Calculated properties

bulk Y2O3 in Ia-3, etch reaction 1/2 Y2O3(s) + 3 HCl(g) + 2 NH3(g) → YCl3(NH3)2(g) + 1.5 H2O(g) by HSE06-D3(BJ)//r2SCAN+rVV10 (remark: only r2SCAN+rVV10 has a lab check's verdict) => net reaction energy per atom removed -1.50 eV
reaction Ir(acac)(CO)2* → Ir(acac)(CO)* + CO* on Ir(211) precovered with 1.6 acac per nm², 1.82 nm² cell, acac: acetylacetonate by rev-vdW-DF2 (remark: this method missed its lab check on clean surfaces' barriers; the layer rearranges into a higher form than its reference, and a lower one may exist; the layer has a lower arrangement that the search missed; the search may have missed a lower arrangement of the layer) => intrinsic activation energy of the surface step, from the adsorbed reactant 0.00 eV
niobium diboride (NbB2) in P6/mmm, bound O–vacancy pair, with the vacancy on the Nb site, by r2SCAN (remark: not checked against measurements; the real crystal is probably full of vacancies, unlike this ideal one) => log₁₀ cv for 50% O trapping at 100 °C (cv in vacancies per host atom) -17.8, log₁₀ cv for 50% O trapping at 400 °C (cv in vacancies per host atom) -10.2, log₁₀ cv for 50% O trapping at 800 °C (cv in vacancies per host atom) -6.7
antipolar orthorhombic (Pbca) ZrO2 with Be on 3.12% of the cation sites and compensating vacancies on 1.56% of the O sites, clamped to the polar phase's (111) plane at 0% biaxial strain, in its own lowest orientation, one quasi-random Zr31BeO63 cell by PBEsol (remark: not checked against measurements) => shortest lattice parameter of the pseudocubic cell 5.037 Å, median of the three pseudocubic lattice parameters 5.082 Å, longest cell edge in the pseudocubic setting 5.258 Å
gaseous TiCpBr2, name: dibromo(cyclopentadienyl)titanium by ωB97M-V//ωB97X-D3(BJ) (remark: not checked against measurements; unsure, as CCSD(T) disagrees) => IE_v 7.96 eV
bixbyite In2O3 in Ia-3, N on O's site next to Zn on In's site, charge +2, spin 1, on the In site with 6 O at a mean 2.19 Å, about C1 symmetry, nucleus: In with 5 O at 2.10 to 2.17 Å, 2.64 Å from the atom with the most spin by DD-PBE0 on HSE06 geometries (remark: the isotropic part lacks core polarization) => indium-115 isotropic HFC constant -7.94 MHz, anisotropic ¹¹⁵In hyperfine interaction constant b (A∥ = a + 2b) 5.13 MHz
RhH(PF3)4* → RhH(PF3)3* + PF3* on Rh(111) precovered with 7.6 H atoms/nm², slab cell with a surface area of 1.57 nm² by harmonic transition-state theory on RPBE//rev-vdW-DF2 (remark: may be too fast, as any rise to the separated fragments isn't counted; the reactant is unbound in this method, so this means little) => log10 of the forward rate constant in s⁻¹ at 200 °C 12.4, log10 of the forward rate constant in s⁻¹ at 300 °C 12.4, log10 of the forward rate constant in s⁻¹ at 400 °C 12.4
amorphous LaAlO3, one N2 molecule, at one cell's lowest site, centred 2.5 Å from the nearest atom of the undisturbed glass, closest contact N to O 2.54 Å, at rest by r2SCAN+rVV10 (remark: a learned potential made the glass) => net AIM charge on the molecule -0.10 e, bond length of the molecule 1.113 Å, max. glass-atom displacement 0.28 Å, distortion energy of the glass matrix 0.27 eV
α-cristobalite SiO2(101) with 4.9 single silanols per nm², band of the Hf-O stretch of OH bonded to Hf (mixed with the antisymmetric Hf-O stretch of O bonded to two Hf; one mode per cell) at the reacting site after the step Hf-O-H* + HfCl4 → Hf-O-HfCl3* + HCl (earlier: HfCl4 binds at O-H and loses Cl as HCl, then H2O replaces the grafted group's Cl with OH, releasing HCl (three times)), 1.6 nm² cell by r2SCAN+rVV10 (remark: such values missed their lab check in r2SCAN+rVV10; the product may have lower forms; less sure, as it couples to atoms that were held) => harmonic frequency 643 cm^-1, harmonic frequency of the deuterated isotopologue (D replacing H) 626 cm^-1
amorphous GaZnO_x (Ga/Zn = 5/1), Ga atom (bonded to 4 O and 1 H; to 4 O without the defect; 1.87 Å from the defect) at interstitial H (charge -1; as H on metal; nearest metals Ga at 1.7 Å, Ga at 1.9 Å, Ga at 2.7 Å, Ga at 3.3 Å and Ga at 3.4 Å) by r2SCAN (remark: such values missed their lab check; a learned potential made the glass; usually not the lowest form at this charge) => C_Q (e²qQ/h) of ⁷¹Ga 15.2 MHz, electric-field-gradient (EFG) asymmetry η 0.64
hydrogen-covered AlN(000-1), reaction NH2(g) + H* → NH3(g) (abstraction by a radical) at a surface N atom, θ(H) = 3/4 of atop sites, 1.00 nm² surface cell by r2SCAN+rVV10 => change in the supercell dipole moment along the outward surface normal from the pre-reaction surface to the TS -0.11 e Å, post-step minus pre-step surface dipole moment per cell (outward positive, any released gas excluded) -0.10 e Å
amorphous InZnO_x (In/Zn = 1/3), Zn atom (with a share of the trapped electrons; neighbours O at 1.98, 2.06 and 2.15 Å; nearest metal Zn at 2.44 Å; 1.75 Å from the defect) at an O vacancy with one H 3.7 Å away (charge -1; as H on metal; the missing O was bonded to 4 Zn; the metals nearest to the vacant site are Zn at 1.3 Å, Zn at 1.7 Å, Zn at 1.7 Å, Zn at 2.8 Å and In at 3.3 Å) by LAK on r2SCAN geometries (remark: such values missed their lab check; a learned potential made the glass; it may ionize in a larger cell; metals trap two of the electrons, and in HSE06 such forms are almost never as stable as charge +1; includes a lasting rearrangement of the glass) => C_Q(⁶⁷Zn) -22.9 MHz, electric-field-gradient (EFG) asymmetry η 0.38
nickel monosilicide (NiSi) in Pnma, lanthanum diffusion by exchange with a vacancy, Si-site species + V_Si pair, cell setting b < a < c, chemical-potential range cut off by elemental precipitation or spontaneous vacancies, stability against other compounds not imposed by PBEsol on r2SCAN geometries (remark: the same calculation in r2SCAN missed its lab check; may not be converged with the cell's size; an upper bound; diffusion in real samples may be far faster) => activation energy of diffusion with equilibrium vacancies, Ni-rich 0.48 eV, activation energy of diffusion with equilibrium vacancies, Si-rich 1.66 eV
polar Pca2₁ Hf0.5Zr0.5O2 containing Y on 12.5% of cation sites together with compensating O-site vacancies on 3.12% of O sites, film orientation (111), biaxial strain 0%, one Hf14Zr14Y4O62 SQS, switching path: uniform, via Pbcm, oxygen through the cation planes by PBEsol (remark: the same calculation in r2SCAN+rVV10 missed its lab check; real films switch at far lower fields) => ideal coercive field from the steepest point of the switching energy profile, forward 22.7 MV/cm, intrinsic switching field from the maximum slope of the energy path, backward 27.4 MV/cm
reaction of H2SO4 with MoO2(OH)–OMoO2OH (model compound for MoO3) that cleaves the Mo–O linkage in aqueous solution, 3 additional explicit water molecules, 1 M preassociated etchant, incoming ligand binds to the metal first by r2SCAN-D4/SMD//B3LYP-D4 (remark: this method missed its lab check; includes the metal's uptake of water; the metal may hold too few waters; forms with a further bridge, which can be much lower, were left out) => G_rel of the product complex (25 °C, reference: infinitely separated reactants) 17.4 kJ mol⁻¹
baddeleyite-type hafnium oxide, Si(Hf)-Nb(Hf) associate, charge 0, C1 symmetry, local vibrational mode: the highest of 2, mainly a stretch of O-Si by r2SCAN (remark: its lab check passed, but had no case like this) => harmonic vibrational frequency 945 cm^-1, harmonic wavenumber for ²⁸Si → ³⁰Si isotopic substitution at the Si atom of the defect 939 cm^-1, harmonic frequency ω with an O atom 1.64 Å away from the defect's Si labeled as ¹⁸O instead of ¹⁶O 906 cm^-1
amorphous InGaO_x (In/Ga = 1/1), Ga atom (bonded to 4 O; 2.82 Å from the defect) at interstitial H (charge +1; as a hydroxyl; nearest metals In at 2.5 Å, In at 2.6 Å, In at 2.7 Å, Ga at 2.8 Å and Ga at 2.8 Å) by LAK on r2SCAN geometries (remark: such values missed their lab check; a learned potential made the glass; includes a lasting rearrangement of the glass) => C_Q (e²qQ/h) of ⁷¹Ga 15.6 MHz
amorphous Si3N4 with 4.3 F and 4.3 NH per nm², surface Si atom (bonded to 3 N, and to O of the adsorbate; 1.7 Å below the adsorbate-free surface's top heavy atom) beside reacted O3 (split into O (on N) and O2 (on Si)), coverage 0.86 per nm² by PBEsol ΔSCF on r2SCAN+rVV10 geometries (remark: its lab check passed, but had no case like this; one small patch, and a learned potential made the glass; the surface is metastable, as it has a lower form; other products may be lower) => Si 2p3/2 BE (vs. E_vac of the adsorbate-free surface, one-point calibration to experiment) 106.98 eV, Si 2p3/2 chemical shift referenced to the substrate's own Si 2p3/2 line 0.12 eV
amorphous phase of In-Ga-Zn-O with 5:1:3 cation stoichiometry, Zn atom (with a share of the trapped electrons; neighbours O at 2.00, 2.02 and 2.03 Å; nearest metal Ga at 2.46 Å; 1.57 Å from the defect) at an O vacancy (charge 0; the missing O was bonded to 1 In, 1 Ga and 1 Zn; nearest metals Ga at 1.4 Å, Zn at 1.6 Å, In at 2.1 Å, Zn at 3.3 Å and Zn at 3.4 Å) by r2SCAN (remark: such values missed their lab check; a learned potential made the glass) => C_Q(⁶⁷Zn) 11.7 MHz, electric-field-gradient (EFG) asymmetry η 0.59
oxygen vacancy near the a-HfO2/a-SiO2 interface (model 2), 0.6 Å into the amorphous SiO2 from interface 1, total charge 0, reaction: the O vacancy + H2 → 2 H on its cations by r2SCAN (remark: one path at one site in one model; the bonds that change differ from those named; only H's modes are counted; not checked against measurements) => ZPE correction to the forward barrier (H) 0.029 eV, ΔE_ZPE‡ (forward, D) 0.021 eV, zero-point contribution to the barrier of the back reaction with hydrogen -0.085 eV, ΔZPE‡_rev (D) -0.060 eV, zero-point energy correction to the reaction energy, with hydrogen 0.115 eV, ZPE correction to the reaction energy (D) 0.081 eV
Ta3N5 in Cmcm, Mn on Ta's site, on the 8f site with 6 N neighbours at a mean 2.09 Å by r2SCAN with HSE06 band edges (remark: a lower state may be missing; this method missed its lab check on levels) => zero-phonon line for hole capture in charge state -2 1.78 eV, lattice relaxation energy for hole capture by the -2 charge state 0.58 eV, mean phonon energy ħω for hole capture at q = -2 60 meV, lower limit on the Huang–Rhys factor for hole capture by a center of charge -2 9.7, classical activation energy for non-radiative capture of a hole by the defect with charge -2 0.61 eV, spectral width of the emission at T = 300 K (h⁺ capture, initial q = -2) 0.49 eV
amorphous Ga-Zn oxide (Ga:Zn = 1:1), O atom (bonded to 1 Ga and 2 Zn at 1.84 to 1.99 Å), defect-free, quenched sample 7 by r2SCAN with semicore states (remark: such values missed their lab check; a learned potential made the glass) => C_Q(¹⁷O) 4.43 MHz
gas-phase protolysis SiH(N(CH3)2)3 + HBr → SiHBr(N(CH3)2)2 + HN(CH3)2 by ωB97X-D3(BJ) => R_Si–N (reacting bond in reactant 1) 1.72 Å, Mayer bond order (MBO) of the reactive Si–N bond in the first reactant 1.14, first reactant's Hirshfeld charge on silicon 0.41 e, d(H–Br) of the reacting bond in the second reactant 1.42 Å, H–Br Mayer bond order in the second reactant (reacting bond) 0.99
ordered Mg0.25Zn0.75Se in P-43m, As(Mg), chemically ordered alloy by DD-RSH-CAM => most positive stable charge state 3 e, lower limit of the stable charge states -1 e
germanium-I, H(i)-Si(Ge) associate, at the measured lattice, charge 0, spin 1/2, about C3v symmetry, nucleus: Ge with 4 Ge at 2.44 to 2.45 Å, 8.41 Å from the atom with the most spin, mean of 3 alike by HSE06 (remark: this charge is never the stable one; probably depends on the cell's size) => Voronoi spin population of the atom 0.012 electrons, atomic s spin population ρs (PAW sphere) 0.004 electrons, p-orbital spin population in the atom's PAW sphere 0.004 electrons
slab of Si0.5Ge0.5(100) with OH and H bonded to the Si and Ge atoms of each dimer, respectively, on alternating sides of the row, etch step (*GeH)(*Si)2Si(OH) + HF(g) → (*GeH)(*Si)2SiF + H2O(g) (HF replacing OH), initial d(Si–O) = 1.66 Å, d(Si–Si) = 2.35 and 2.36 Å, d(Si–Ge) = 2.47 Å at the reacting Si, 1.66 Å bond cleaved, 1.22 nm² supercell by r2SCAN+rVV10 (remark: one random arrangement of the alloy) => Δμz per cell (TS − initial surface, z pointing out of the surface) 0.09 e Å, charge q on the reacting Si at the TS geometry by Hirshfeld partitioning 0.17 e, charge q on the reacting O at the TS geometry by Hirshfeld partitioning -0.16 e, charge q on the reacting F at the TS geometry by Hirshfeld partitioning -0.26 e, charge q on the reacting H at the TS geometry by Hirshfeld partitioning 0.14 e, post-reaction outward dipole of the simulation cell minus that of the pre-reaction surface (any gas-phase product excluded) -0.13 e Å
gaseous Zr(CF3)Cl3, name: trichloro(trifluoromethyl)zirconium by binary-encounter-Bethe (BEB) theory on G0W0 levels//ωB97X-D3(BJ) (remark: not checked against measurements) => maximum total electron ionization cross section σ_max 18.4 Å², electron kinetic energy at the ionisation cross-section peak (E_peak) 83 eV
ordered Hf0.5Zr0.5O2 in P-1, Cu(Zr), chemically ordered alloy by HSE06 (remark: this charge state isn't settled) => nearest-neighbour distance dNN of Cu (neighbour: O), charge +3 1.77 Å, off-center distance of the Cu dopant, charge state +3 0.92 Å
MgZnO2 (Pmc21) with H replacing 6.25% of the O atoms, i.e. 2.6×10²¹ H atoms per cm³, ordered alloy, periodic array of neutral dopants, site beside 2 Mg and 2 Zn, at the undoped r2SCAN lattice, site symmetry m by r2SCAN (remark: not checked against measurements; another form is close in energy, and other methods may prefer it) => free-cell lattice strain along a 0.422 %, fractional change in lattice parameter b upon cell relaxation 0.390 %, c-axis strain εc for an unconstrained cell 0.407 %, linear lattice strain per unit dopant concentration 1.53 Å^3, calculated strain-only band gap change ΔEg on doping -0.038 eV
transition state for the gas-phase protolysis reaction Ta(CH3O)3(OH)2 + H2O → Ta(CH3O)2(OH)3 + CH3OH, on the singlet potential energy surface by ωB97X-D3(BJ) => length of the forming H–O bond 1.21 Å, Mayer bond index for the forming H-O bond 0.47
monoclinic ZrO2 in P21/c, Sc on Zr's site next to a vacancy of O, charge 0, spin 1/2, on the O site with 3 Zr at a mean 2.09 Å, about C1 symmetry, nucleus: Zr with 7 O at 2.06 to 2.27 Å, 3.4 Å from the atom with the most spin by DD-PBE0 on HSE06 geometries (remark: not checked against measurements) => ⁹¹Zr nuclear quadrupole coupling constant (NQCC) -27.1 MHz
Na/F co-doped BaTiO3 perovskite (1 Na replacing Ba and 1 F replacing O per 8 f.u.), lowest-energy config. found, stress = 0, SG Cm, pseudocubic a ≤ b ≤ c by LDA (remark: not checked against measurements; functionals give different space groups) => cell parameter a 3.915 Å, lattice constant b 3.915 Å, unit cell parameter c 3.983 Å, V_cell/Z 61.04 Å^3, mean octahedron–anion–octahedron bond angle 173.7 degrees, largest departure of a unit-cell angle from 90° 0.1 degrees